Relaxed structures from a DFT study of IrF6 adsorbed on Ir(100)

They can include metastable forms and reference structures, such as a clean host or a free molecule. Learned potentials proposed many of the starting structures, and made any amorphous part.

A slab (F6Ir81), relaxed in rev-vdW-DF2 with the first 48 atoms held:
87
Lattice="10.9144 0 0 0 10.9144 0 0 0 25" pbc="T T F"
Ir 0 0 6
Ir 2.729 0 6
Ir 5.457 0 6
Ir 8.186 0 6
Ir 0 2.729 6
Ir 2.729 2.729 6
Ir 5.457 2.729 6
Ir 8.186 2.729 6
Ir 0 5.457 6
Ir 2.729 5.457 6
Ir 5.457 5.457 6
Ir 8.186 5.457 6
Ir 0 8.186 6
Ir 2.729 8.186 6
Ir 5.457 8.186 6
Ir 8.186 8.186 6
Ir 1.364 1.364 7.929
Ir 4.093 1.364 7.929
Ir 6.822 1.364 7.929
Ir 9.55 1.364 7.929
Ir 1.364 4.093 7.929
Ir 4.093 4.093 7.929
Ir 6.822 4.093 7.929
Ir 9.55 4.093 7.929
Ir 1.364 6.822 7.929
Ir 4.093 6.822 7.929
Ir 6.822 6.822 7.929
Ir 9.55 6.822 7.929
Ir 1.364 9.55 7.929
Ir 4.093 9.55 7.929
Ir 6.822 9.55 7.929
Ir 9.55 9.55 7.929
Ir 0 0 9.859
Ir 2.729 0 9.859
Ir 5.457 0 9.859
Ir 8.186 0 9.859
Ir 0 2.729 9.859
Ir 2.729 2.729 9.859
Ir 5.457 2.729 9.859
Ir 8.186 2.729 9.859
Ir 0 5.457 9.859
Ir 2.729 5.457 9.859
Ir 5.457 5.457 9.859
Ir 8.186 5.457 9.859
Ir 0 8.186 9.859
Ir 2.729 8.186 9.859
Ir 5.457 8.186 9.859
Ir 8.186 8.186 9.859
Ir 1.369 1.359 11.802
Ir 4.098 1.365 11.806
Ir 6.816 1.365 11.806
Ir 9.546 1.359 11.802
Ir 1.359 4.094 11.828
Ir 4.081 4.099 11.828
Ir 6.833 4.099 11.828
Ir 9.555 4.093 11.827
Ir 1.363 6.825 11.83
Ir 4.078 6.8 11.835
Ir 6.837 6.8 11.835
Ir 9.552 6.825 11.83
Ir 1.353 9.539 11.824
Ir 4.094 9.546 11.803
Ir 6.82 9.546 11.803
Ir 9.561 9.539 11.824
Ir 0 0.024 13.633
Ir 0 2.709 13.635
Ir 2.735 2.693 13.63
Ir 5.457 2.721 13.636
Ir 8.18 2.693 13.63
Ir 2.757 8.211 13.631
Ir 5.457 8.19 13.634
Ir 8.157 8.211 13.631
Ir 2.733 10.912 13.631
Ir 5.457 10.911 13.633
Ir 8.181 10.912 13.631
Ir 0 5.468 13.675
Ir 2.75 5.458 13.696
Ir 5.457 5.453 13.65
Ir 8.164 5.458 13.696
Ir 0 8.238 13.698
F 1.966 5.155 15.596
F 8.949 5.156 15.596
F 0.001 7.823 15.717
Ir 0.001 5.806 16.276
F 0 4.011 16.899
F 1.322 6.492 17.426
F 9.595 6.492 17.427

A slab (F6Ir81, net moment 1.2 μB), relaxed in rev-vdW-DF2 with the first 48 atoms held:
87
Lattice="10.9144 0 0 0 10.9144 0 0 0 25" pbc="T T F"
Ir 0 0 6
Ir 2.729 0 6
Ir 5.457 0 6
Ir 8.186 0 6
Ir 0 2.729 6
Ir 2.729 2.729 6
Ir 5.457 2.729 6
Ir 8.186 2.729 6
Ir 0 5.457 6
Ir 2.729 5.457 6
Ir 5.457 5.457 6
Ir 8.186 5.457 6
Ir 0 8.186 6
Ir 2.729 8.186 6
Ir 5.457 8.186 6
Ir 8.186 8.186 6
Ir 1.364 1.364 7.929
Ir 4.093 1.364 7.929
Ir 6.822 1.364 7.929
Ir 9.55 1.364 7.929
Ir 1.364 4.093 7.929
Ir 4.093 4.093 7.929
Ir 6.822 4.093 7.929
Ir 9.55 4.093 7.929
Ir 1.364 6.822 7.929
Ir 4.093 6.822 7.929
Ir 6.822 6.822 7.929
Ir 9.55 6.822 7.929
Ir 1.364 9.55 7.929
Ir 4.093 9.55 7.929
Ir 6.822 9.55 7.929
Ir 9.55 9.55 7.929
Ir 0 0 9.859
Ir 2.729 0 9.859
Ir 5.457 0 9.859
Ir 8.186 0 9.859
Ir 0 2.729 9.859
Ir 2.729 2.729 9.859
Ir 5.457 2.729 9.859
Ir 8.186 2.729 9.859
Ir 0 5.457 9.859
Ir 2.729 5.457 9.859
Ir 5.457 5.457 9.859
Ir 8.186 5.457 9.859
Ir 0 8.186 9.859
Ir 2.729 8.186 9.859
Ir 5.457 8.186 9.859
Ir 8.186 8.186 9.859
Ir 1.365 1.356 11.805
Ir 4.099 1.373 11.821
Ir 6.818 1.381 11.831
Ir 9.54 1.372 11.822
Ir 1.37 4.093 11.803
Ir 4.117 4.093 11.848
Ir 9.55 4.093 11.817
Ir 1.365 6.83 11.805
Ir 4.099 6.813 11.821
Ir 6.819 6.805 11.831
Ir 9.54 6.814 11.822
Ir 1.361 9.55 11.813
Ir 4.086 9.55 11.805
Ir 6.822 9.55 11.799
Ir 9.557 9.55 11.805
Ir 6.818 4.093 11.853
Ir 0.015 2.727 13.63
Ir 2.703 2.726 13.632
Ir 0.015 5.459 13.629
Ir 2.703 5.46 13.632
Ir 0.002 8.189 13.637
Ir 2.726 8.19 13.636
Ir 5.454 8.212 13.626
Ir 8.186 8.21 13.637
Ir 0.002 10.911 13.637
Ir 2.726 10.911 13.636
Ir 5.454 10.888 13.626
Ir 8.186 10.89 13.637
Ir 5.428 2.685 13.703
Ir 8.227 2.668 13.663
Ir 5.428 5.5 13.703
Ir 8.227 5.518 13.662
F 8.039 4.093 15.538
F 5.576 2.697 15.818
F 5.576 5.489 15.818
Ir 6.536 4.093 16.895
F 7.444 2.739 17.838
F 7.445 5.447 17.838
F 5.09 4.094 18.104

A slab (F6Ir81), relaxed in rev-vdW-DF2 with the first 48 atoms held:
87
Lattice="10.9144 0 0 0 10.9144 0 0 0 25" pbc="T T F"
Ir 0 0 6
Ir 2.729 0 6
Ir 5.457 0 6
Ir 8.186 0 6
Ir 0 2.729 6
Ir 2.729 2.729 6
Ir 5.457 2.729 6
Ir 8.186 2.729 6
Ir 0 5.457 6
Ir 2.729 5.457 6
Ir 5.457 5.457 6
Ir 8.186 5.457 6
Ir 0 8.186 6
Ir 2.729 8.186 6
Ir 5.457 8.186 6
Ir 8.186 8.186 6
Ir 1.364 1.364 7.929
Ir 4.093 1.364 7.929
Ir 6.822 1.364 7.929
Ir 9.55 1.364 7.929
Ir 1.364 4.093 7.929
Ir 4.093 4.093 7.929
Ir 6.822 4.093 7.929
Ir 9.55 4.093 7.929
Ir 1.364 6.822 7.929
Ir 4.093 6.822 7.929
Ir 6.822 6.822 7.929
Ir 9.55 6.822 7.929
Ir 1.364 9.55 7.929
Ir 4.093 9.55 7.929
Ir 6.822 9.55 7.929
Ir 9.55 9.55 7.929
Ir 0 0 9.859
Ir 2.729 0 9.859
Ir 5.457 0 9.859
Ir 8.186 0 9.859
Ir 0 2.729 9.859
Ir 2.729 2.729 9.859
Ir 5.457 2.729 9.859
Ir 8.186 2.729 9.859
Ir 0 5.457 9.859
Ir 2.729 5.457 9.859
Ir 5.457 5.457 9.859
Ir 8.186 5.457 9.859
Ir 0 8.186 9.859
Ir 2.729 8.186 9.859
Ir 5.457 8.186 9.859
Ir 8.186 8.186 9.859
Ir 1.386 1.349 11.836
Ir 4.088 1.353 11.828
Ir 6.821 1.37 11.806
Ir 9.554 1.366 11.803
Ir 1.386 4.108 11.836
Ir 4.088 4.105 11.828
Ir 6.821 4.087 11.806
Ir 9.554 4.092 11.803
Ir 1.361 6.823 11.83
Ir 4.093 6.827 11.828
Ir 6.827 6.817 11.802
Ir 9.562 6.833 11.825
Ir 1.361 9.549 11.83
Ir 4.093 9.545 11.827
Ir 9.562 9.539 11.824
Ir 6.827 9.554 11.802
Ir 5.494 0.006 13.63
Ir 8.189 0.004 13.631
Ir 10.89 0.028 13.632
Ir 5.465 2.729 13.636
Ir 8.19 2.729 13.633
Ir 10.91 2.729 13.635
Ir 10.89 5.429 13.632
Ir 5.494 5.451 13.63
Ir 8.189 5.453 13.631
Ir 5.476 8.186 13.636
Ir 8.162 8.186 13.634
Ir 2.728 0.022 13.695
Ir 2.733 2.729 13.65
Ir 2.728 5.436 13.696
Ir 2.718 8.186 13.674
Ir 10.864 8.186 13.698
F 3.04 6.224 15.595
F 3.038 10.155 15.596
F 0.37 8.19 15.716
Ir 2.388 8.19 16.274
F 4.181 8.191 16.901
F 1.703 6.869 17.425
F 1.702 9.509 17.427

A slab (F6Ir81, net moment 1.3 μB), relaxed in rev-vdW-DF2 with the first 48 atoms held:
87
Lattice="10.9144 0 0 0 10.9144 0 0 0 25" pbc="T T F"
Ir 0 0 6
Ir 2.729 0 6
Ir 5.457 0 6
Ir 8.186 0 6
Ir 0 2.729 6
Ir 2.729 2.729 6
Ir 5.457 2.729 6
Ir 8.186 2.729 6
Ir 0 5.457 6
Ir 2.729 5.457 6
Ir 5.457 5.457 6
Ir 8.186 5.457 6
Ir 0 8.186 6
Ir 2.729 8.186 6
Ir 5.457 8.186 6
Ir 8.186 8.186 6
Ir 1.364 1.364 7.929
Ir 4.093 1.364 7.929
Ir 6.822 1.364 7.929
Ir 9.55 1.364 7.929
Ir 1.364 4.093 7.929
Ir 4.093 4.093 7.929
Ir 6.822 4.093 7.929
Ir 9.55 4.093 7.929
Ir 1.364 6.822 7.929
Ir 4.093 6.822 7.929
Ir 6.822 6.822 7.929
Ir 9.55 6.822 7.929
Ir 1.364 9.55 7.929
Ir 4.093 9.55 7.929
Ir 6.822 9.55 7.929
Ir 9.55 9.55 7.929
Ir 0 0 9.859
Ir 2.729 0 9.859
Ir 5.457 0 9.859
Ir 8.186 0 9.859
Ir 0 2.729 9.859
Ir 2.729 2.729 9.859
Ir 5.457 2.729 9.859
Ir 8.186 2.729 9.859
Ir 0 5.457 9.859
Ir 2.729 5.457 9.859
Ir 5.457 5.457 9.859
Ir 8.186 5.457 9.859
Ir 0 8.186 9.859
Ir 2.729 8.186 9.859
Ir 5.457 8.186 9.859
Ir 8.186 8.186 9.859
Ir 1.357 1.355 11.808
Ir 4.09 1.361 11.803
Ir 6.828 1.371 11.806
Ir 9.553 1.367 11.814
Ir 1.359 4.087 11.803
Ir 4.098 4.099 11.819
Ir 6.807 4.112 11.835
Ir 9.541 4.086 11.808
Ir 1.37 6.826 11.819
Ir 4.096 6.825 11.849
Ir 6.801 6.823 11.842
Ir 9.547 6.819 11.803
Ir 1.383 9.536 11.835
Ir 4.094 9.529 11.842
Ir 6.821 9.549 11.814
Ir 9.557 9.557 11.806
Ir 2.729 0.022 13.641
Ir 5.461 0.03 13.625
Ir 8.189 0.003 13.636
Ir 10.912 0.001 13.638
Ir -0.001 2.728 13.635
Ir 2.726 2.717 13.63
Ir 5.456 2.711 13.631
Ir 8.187 2.726 13.638
Ir 2.683 5.412 13.618
Ir 8.208 5.457 13.641
Ir 10.903 5.454 13.63
Ir 8.216 8.189 13.625
Ir 10.896 8.184 13.631
Ir 5.47 5.426 13.706
Ir 2.698 8.199 13.705
Ir 5.5 8.229 13.692
F 4.944 5.584 15.783
F 2.853 7.658 15.781
F 5.586 8.322 15.805
Ir 4.426 7.154 16.939
F 3.299 6.019 17.934
F 5.918 6.719 18
F 3.979 8.644 17.998

A slab (F6Ir81), relaxed in rev-vdW-DF2 with the first 48 atoms held:
87
Lattice="10.9144 0 0 0 10.9144 0 0 0 25" pbc="T T F"
Ir 0 0 6
Ir 2.729 0 6
Ir 5.457 0 6
Ir 8.186 0 6
Ir 0 2.729 6
Ir 2.729 2.729 6
Ir 5.457 2.729 6
Ir 8.186 2.729 6
Ir 0 5.457 6
Ir 2.729 5.457 6
Ir 5.457 5.457 6
Ir 8.186 5.457 6
Ir 0 8.186 6
Ir 2.729 8.186 6
Ir 5.457 8.186 6
Ir 8.186 8.186 6
Ir 1.364 1.364 7.929
Ir 4.093 1.364 7.929
Ir 6.822 1.364 7.929
Ir 9.55 1.364 7.929
Ir 1.364 4.093 7.929
Ir 4.093 4.093 7.929
Ir 6.822 4.093 7.929
Ir 9.55 4.093 7.929
Ir 1.364 6.822 7.929
Ir 4.093 6.822 7.929
Ir 6.822 6.822 7.929
Ir 9.55 6.822 7.929
Ir 1.364 9.55 7.929
Ir 4.093 9.55 7.929
Ir 6.822 9.55 7.929
Ir 9.55 9.55 7.929
Ir 0 0 9.859
Ir 2.729 0 9.859
Ir 5.457 0 9.859
Ir 8.186 0 9.859
Ir 0 2.729 9.859
Ir 2.729 2.729 9.859
Ir 5.457 2.729 9.859
Ir 8.186 2.729 9.859
Ir 0 5.457 9.859
Ir 2.729 5.457 9.859
Ir 5.457 5.457 9.859
Ir 8.186 5.457 9.859
Ir 0 8.186 9.859
Ir 2.729 8.186 9.859
Ir 5.457 8.186 9.859
Ir 8.186 8.186 9.859
Ir 1.36 1.358 11.802
Ir 4.097 1.358 11.802
Ir 6.827 1.365 11.806
Ir 9.545 1.365 11.806
Ir 1.369 4.093 11.828
Ir 4.088 4.093 11.828
Ir 6.81 4.098 11.828
Ir 9.562 4.098 11.828
Ir 1.366 6.825 11.83
Ir 4.091 6.825 11.83
Ir 6.806 6.8 11.835
Ir 9.565 6.8 11.835
Ir 1.375 9.539 11.824
Ir 4.082 9.539 11.824
Ir 6.823 9.546 11.803
Ir 9.549 9.546 11.803
Ir 2.729 0.024 13.634
Ir 2.729 2.709 13.636
Ir 5.463 2.692 13.63
Ir 8.186 2.72 13.636
Ir 10.908 2.692 13.63
Ir 8.186 5.453 13.65
Ir 5.486 8.21 13.632
Ir 8.186 8.19 13.635
Ir 10.886 8.21 13.632
Ir 5.461 10.912 13.631
Ir 8.186 10.91 13.633
Ir 10.91 10.912 13.631
Ir 2.729 5.467 13.674
Ir 5.479 5.458 13.696
Ir 10.893 5.458 13.696
Ir 2.729 8.237 13.698
F 0.763 5.15 15.596
F 4.694 5.149 15.596
F 2.729 7.817 15.717
Ir 2.729 5.8 16.275
F 2.728 4.005 16.9
F 1.409 6.485 17.427
F 4.049 6.484 17.427
